Q: What does optB86b-vdW give for AlGaN2 (P3m1) (uniaxial strain ∥ [1-100]: -0.5%)?
A: The computed bandgap is 2.80 eV.

Task: estimate the DFT (r2SCAN) result for Nb4FeS8 (F-43m).
Answer: mean density of states in a window of roughly ±0.4 eV centred on E_F 0.544 states/eV per atom, spin polarization near the Fermi level -38.97 % and largest on-site spin moment 3.522 μB